{"compound": "ordered LaP₀.₂As₀.₈", "space_group": "Immm", "system": "(010)-oriented surface, 9.1-Å-thick slab", "method": "r2SCAN", "surface energy σ [J/m^2]": 0.64}
{"compound": "CaSn₂Te₃", "space_group": "P3̄m1", "system": "(112̄0)-oriented surface, 8.9-Å-thick slab", "method": "SOGGA", "ionization energy [eV]": 4.45}
{"compound": "Cu7Sn", "space_group": "Fm-3m", "system": "Sb substituting for Sn, 1 in 4", "method": "PBEsol", "electronic density of states near the Fermi level (within about 0.4 eV) [states/eV per atom]": 0.308}
{"compound": "Fe₃SiW₂", "space_group": "P6₃/mmc", "system": "(101̄0)-oriented surface, 8.1-Å-thick slab", "method": "r2SCAN", "remark": "doubtful", "vacuum work function [eV]": 4.68}
{"compound": "Zr3CoNi2Al3", "system": "(10-10) film, about 12 Å thick (on the ordered crystal's own axes), with Pt for the outermost Ni", "method": "r2SCAN", "electronic density of states near the Fermi level (within about 0.2 eV) [states/eV per atom]": 0.713}
{"compound": "Ga₃Hf₃NiRh₂", "space_group": "P31m", "system": "neutral V_{Rh} defect, 27-atom cell, chemical potentials of the pure elements", "method": "PET-MAD-S 1.6 (machine-learned potential)", "defect formation enthalpy ΔHf [eV]": 2.53}
{"compound": "KMnSbCl6", "space_group": "P312", "system": "neutral Cu interstitial, 27-atom cell", "method": "r2SCAN", "computed largest energy gap near the Fermi level [eV]": 1.540, "computed energy gap between occupied and unoccupied states [eV]": 0.782}
{"compound": "Ga₃Nb₂Pt", "space_group": "P6₃/mmc", "method": "PBEsol", "mean atomic volume [Å^3/atom]": 15.3}
{"compound": "As₃Ga₄In₆P₃Sb₄", "space_group": "C222", "method": "PBEsol", "remark": "doubtful: it relaxed to a cell whose proportions differ from the given one's by over 8%", "computed bandgap [eV]": 0.00}
{"compound": "N₂OZr₂", "space_group": "I4/mmm", "system": "(101)-oriented surface, 11.3-Å-thick slab", "method": "HSE06", "computed Eg (direct) [eV]": 3.481}
{"compound": "CHfTi₂", "space_group": "Cmmm", "system": "neutral Oᵢ defect, 36 atoms per supercell", "method": "PBEsol", "electronic density of states near the Fermi level (within about 0.4 eV) [states/eV per atom]": 0.778}
{"compound": "Br₂Sn", "space_group": "P3̄m1", "system": "two-dimensional crystal, 2L", "method": "HSE06", "ionization energy [eV]": 6.89}